First-principles data

[r²SCAN] Ba₂AuAl₃ (Fmmm), Au-197 Mossbauer data: Au Mössbauer ΔEQ = 3.72 mm/s, principal component of the electric field gradient at the gold site = 35.0 ×10²¹ V/m², ηQ(Au) = 0.05